DFT results

Compound  Space group  Method  Remark  Energy of mixing from CdTe and ZnTe in the P63mc structure [meV/atom]
ordered Zn₀.₅Cd₀.₅Te  Pmc2₁, No. 26  DFT (LDA)  doubtful: it includes the strain energy of another functional's geometry  6.746